Computed values

Ba3Fe2SnO9 in P4/mmm by r2SCAN -> density of states N(E) averaged over approximately EF ± 0.4 eV 0.123 states/eV per atom, DOS spin polarization near EF 50.26 %, maximum site-projected spin moment 3.394 μB
MnFe₉CoPt in P4mm, #99 by r²SCAN+rVV10 -> density of states N(E) averaged over approximately EF ± 0.4 eV 0.584 states/eV per atom, DOS spin polarization near EF -52.82 %, maximum site-projected spin moment 3.336 μB
Pt₃Pd in P6₃/mmc, #194 by PBEsol -> atomic volume 15.0 Å^3/atom
Ag₄TeSeS₆ in P1, #1 by LDA -> calculated E_gap 1.24 eV
HfTaSSe3 in Pm, sheet, 2 layers by r²SCAN+D3(BJ) -> mean NN distance 2.547 Å, thickness between the outermost atoms 9.420 Å, average layer spacing d_avg 6.187 Å
Heusler TiPd₂In by r²SCAN+rVV10+SOC -> density of states N(E) averaged over approximately EF ± 0.2 eV 0.795 states/eV per atom, average Fermi velocity 3.173 10⁵ m/s
NaP₂SbS₆ in P2₁, #4 by HSE06 -> calculated largest eigenvalue gap in the neighborhood of the Fermi level 3.115 eV, calculated ε(lowest unoccupied) − ε(highest occupied) 3.115 eV
Mg3Be3NiO8 in C2/m by r2SCAN -> atomic volume 8.2 Å^3/atom
Fe (iron) in Fm-3m, #225, (111) face, 7.9 Å thin film by rMS-RPBEl (remark: doubtful) -> surface energy γ 2.37 J/m²; vs experiment: Fe (δ, Im-3m): mean surface energy = 2.08 J/m² (polycrystal)
(100)-oriented AcHO₂ surface in P2₁, #4, 4.2 Å thin film by MS2 (remark: doubtful: it includes the strain energy of another functional's geometry) -> surface energy γ 0.52 J/m²
Ti₃Ni₃PtBi₄ in Cm, #8 by HSE06 -> atomic volume 20.1 Å^3/atom
(11-20)-oriented Sc₄GaC₂Bi surface in P-6m2, #187, 5.0 Å thin film by PBEsol -> surface energy γ 1.59 J/m²
Mg₁₄CuBi in P-6m2, #187, Al dopant on a Mg site (AlMg) (next to 12 Mg), 2.38% Al-doped by HSE12s -> density of states N(E) averaged over approximately EF ± 0.4 eV 0.337 states/eV per atom
Sc₃InO₂ in Pmmn, #59 by HSE06 -> density of states N(E) averaged over approximately EF ± 0.4 eV 0.240 states/eV per atom
Ti2V3Fe in R-3m by r2SCAN -> density of states N(E) averaged over approximately EF ± 0.4 eV 1.025 states/eV per atom
Mg2ZrPt3 in P-3m1, In substituting for Mg (site 3 of 3), 1 in 12 by PBEsol -> density of states N(E) averaged over approximately EF ± 0.4 eV 0.486 states/eV per atom
Cu₂Al₃ in P-3m1, #164, Zr dopant on a Cu site (ZrCu), 1/18 substitution by r2SCAN -> substitution energy 1.96 eV
HfZrAl4 in F-43m, neutral Zr vacancy, 24-atom cell, from the pure elements by LAK (remark: doubtful: it includes the strain energy of another functional's geometry) -> E_form 3.24 eV
Mo₂IrRh₅ in Amm2, #38, neutral antisite Rh on the Ir sublattice (RhIr), 32-site supercell, all Δμ = 0 relative to the elemental phases by SOGGA (remark: doubtful: it includes the strain energy of another functional's geometry) -> E_form 0.18 eV
Hg₈Se₃STe₄ in C2, #5 by PBEsol -> ΔE_mix vs. I-42d Hg₂SeTe and I-42d Hg₂STe 0.993 meV per atom
LaAgSe₂O₈ in P-3m1, #164 by HSE06 -> atomic volume 16.8 Å^3/atom
Sc2HfPd3Ge3 in Amm2 by HSEsol -> density of states N(E) averaged over approximately EF ± 0.2 eV 0.425 states/eV per atom
Ca2AgGaN in P21/m, (001) surface, 14.7 Å film by HSE12s (remark: doubtful: it includes the strain energy of another functional's geometry) -> surface energy γ 0.55 J/m²
TiIrCo₂ in P4/mmm, #123, neutral Ti vacancy defect (VTi), 32-site supercell, all Δμ = 0 relative to the elemental phases by r2SCAN (remark: doubtful: a missing or small moment may come from starting with too little spin, or none) -> E_form 4.82 eV
VCuAl, (001) film, about 8 Å thick, with Ag for the outermost Cu by r2SCAN -> WF 4.52 eV
Co₃Ru₃Ni₂Cu₆ in Amm2, #38 by PBEsol -> total magnetic moment per atom 0.26 μB per atom
Cr₄SnSe₈ in R-3m, #166 by AM05 -> density of states N(E) averaged over approximately EF ± 0.4 eV 0.518 states/eV per atom, DOS spin polarization near EF 81.07 %, maximum site-projected spin moment 2.891 μB
monoclinic lanthanum vanadate, W dopant on a vanadium site (W_V), 1/4 substitution by r²SCAN+rVV10 -> total spin magnetic moment of the cell 1 μB, maximum site-projected spin moment 0.698 μB
Mg₃SeS₂ in Pm, #6 by r²SCAN+rVV10 (remark: doubtful: it includes the strain energy of another functional's geometry) -> ΔE_mix vs. R3m MgSe and R3m MgS 7.664 meV per atom
LiH₂SeI in Pmma, #51, neutral interstitial Li (Liᵢ), 40-site supercell by DD-RSH-CAM -> calculated largest eigenvalue gap in the neighborhood of the Fermi level 2.599 eV, calculated ε(lowest unoccupied) − ε(highest occupied) 2.470 eV, total spin magnetic moment of the cell 1 μB, maximum site-projected spin moment 0.268 μB
(010)-oriented O′3-type Na₃SbCo₂O₆ surface, 4.5 Å thin film by r2SCAN (remark: doubtful: the run may have ended in a false, metastable or unconverged electronic or spin state) -> surface energy γ 0.90 J/m²
orthorhombic Ba2SiO4 in Pnma, Rb substituting for Ba (7-fold site), 1 in 8 by r2SCAN -> lattice constant a 7.535 Å, unit-cell parameter b 5.888 Å, unit cell dimension c 10.32 Å, doped-site bond distance d_avg, averaged over the 7 nearest neighbours 2.857 Å, relative change in mean atomic volume 2.255 %